Calculated properties

| crystal | symmetry | case | functional | remark | result |
|---|---|---|---|---|---|
| wurtzite GaN | P63mc | Be on Ga's site next to a vacancy of Ga | r2SCAN | Be_Ga–v_Ga(+1) can rearrange into a lower defect; the host may rearrange around Be_Ga–v_Ga(+1); Be_Ga–v_Ga(0) can rearrange into a lower defect; Be_Ga–v_Ga can rearrange into a lower defect | transition level above valence band (+1/0) -0.25 eV |
| La6MoO12 | R-3 | neutral La vacancy, La-rich | r2SCAN | - | defect formation energy 12.06 eV |
| ordered BeSe0.5S0.5 | I-42d | V_Se | r2SCAN with HSE06 band edges | further charges may be stable | unpaired electrons (charge +2) 0.00; unpaired electrons (charge +1) 1; unpaired electrons (charge 0) 0.00 |
| SbO(AsO4) | P212121 | As_i | r2SCAN with HSE06 band edges | further charges may be stable | zero phonon line (electron capture at charge +2) 2.30 eV; relaxation energy (electron capture at charge +2) 1.38 eV; mean phonon energy (electron capture at charge +2) 49 meV; lower bound on the Huang Rhys factor (electron capture at charge +2) 28.4; classical barrier to nonradiative capture (electron capture at charge +2) 0.15 eV; emission peak if radiative (electron capture at charge +2) 0.92 eV |
| cubic Zn2Ti3O8 | - | Ti_i | r2SCAN with HSE06 band edges | further charges may be stable | zero phonon line (hole capture at charge +3) 3.05 eV; relaxation energy (hole capture at charge +3) 0.76 eV; mean phonon energy (hole capture at charge +3) 77 meV; lower bound on the Huang Rhys factor (hole capture at charge +3) 10.0; classical barrier to nonradiative capture (hole capture at charge +3) 1.71 eV; emission peak if radiative (hole capture at charge +3) 2.28 eV |
| (110)-oriented kesterite Cu2BeSnSe4 surface | - | top layer Se, then CuBe | r2SCAN | - | work function 5.53 eV |
| Ag3InGa2Se6 | I-4 | V_Ga, site multiplicity 2, Wyckoff letter b, coordinates 0, 0, 0.5 | HSE06 | - | transition level above valence band (0/-1) 0.62 eV; transition level below conduction band (0/-1) 0.64 eV; transition level above valence band (-1/-2) 0.69 eV; transition level below conduction band (-1/-2) 0.57 eV; transition level above valence band (-2/-3) 0.94 eV; transition level below conduction band (-2/-3) 0.32 eV |
| (10-11)-oriented GdNi4B surface | P6/mmm | top layer a half layer of Gd, then Ni | r2SCAN | - | moment within spheres of topmost atoms (Gd) 7.06 μB |
| CsErCdTe3 | Cmcm | V_Er | r2SCAN+rVV10 with HSE06 band edges | further charges may be stable; 4f levels left out | transition level above valence band (+1/-1) 0.50 eV; transition level below conduction band (+1/-1) 1.69 eV; transition level above valence band (-2/-3) 1.11 eV; transition level below conduction band (-2/-3) 1.09 eV |
| (001)-oriented MgMnGe2O6 surface | C2/c | top layer 2 O, then O | r2SCAN+U | - | theoretical gap at face 1.43 eV |
| bixbyite In2O3 | Ia-3 | (V_O + C_O) complex | HSE06 | C_O–v_O(+8) may not be converged; C_O–v_O(+6) may not be converged; the host may rearrange around C_O–v_O(+8) | transition level above valence band (+8/+6) 0.77 eV; transition level below conduction band (+8/+6) 1.84 eV |
| Cd3BeSe4 | P-43m | (210) surface, ending in Se over CdBe, from the bulk band edges | HSE06 | - | ionization energy 6.86 eV |
| AgCd2AlS4 | I-42m | H_i | HSE06 | - | transition level above valence band (+1/-1) 2.10 eV; transition level below conduction band (+1/-1) 0.37 eV |
| HfVGe | P4/nmm | (100) surface, ending in HfVGe over HfVGe | r2SCAN | - | outer atoms move out from slab middle (Hf) -0.12 Å; outer atoms move out from slab middle (V) 0.00 Å; outer atoms move out from slab middle (Ge) 0.14 Å |
| Ga2SiS | I-42d | B_Si | r2SCAN with HSE06 band edges | - | transition level above valence band (0/-1) 0.04 eV; transition level below conduction band (0/-1) 2.07 eV |
| (101)-oriented ordered ZnSn0.5Si0.5As2 surface | I-4 | top layer As, then Zn, from the bulk band edges | r2SCAN | - | electron affinity 4.08 eV |
| BaAl4O7 | Pmn21 | (100) surface, ending in BaO over Al, from the bulk band edges | HSE06 | - | electron affinity 0.56 eV |
| (110)-oriented Li4SeO5 surface | C2/c | top layer Li, then O | r2SCAN | - | theoretical gap at face 3.05 eV |
| AgSnO(AsO4) | C2/c | V_Ag | r2SCAN with HSE06 band edges | further charges may be stable | unpaired electrons (charge 0) 1; unpaired electrons (charge -1) 0.00 |
| (011)-oriented Mn3Ni2RhP3 surface | Amm2 | top layer Mn, then P and Ni | r2SCAN | - | work function 4.30 eV |
| Zn3BeTe4 | I-42m | Pm_Zn, 2a site at (0, 0, 0) | r2SCAN+rVV10 with HSE06 band edges | - | zero phonon line (hole capture at charge 0) 1.90 eV; relaxation energy (hole capture at charge 0) 0.32 eV; mean phonon energy (hole capture at charge 0) 17 meV; classical barrier to nonradiative capture (hole capture at charge 0) 1.91 eV; emission peak if radiative (hole capture at charge 0) 1.57 eV; emission width at 300 K (hole capture at charge 0) 0.31 eV |
| SrCuSb | P63/mmc | (10-12) surface, ending in CuSb over 2 Sr | r2SCAN+rVV10 | - | surface energy 0.89 J/m2 |
| (10-10)-oriented hexagonal Mn3Ge surface | - | top layer MnGe, then 2 Mn | r2SCAN | - | surface energy 1.14 J/m2 |
| (021)-oriented ordered Sc0.125Al0.875N surface | Cm | top layer Al4N3, then N, from the bulk band edges | HSE06 | - | ionization energy 6.87 eV |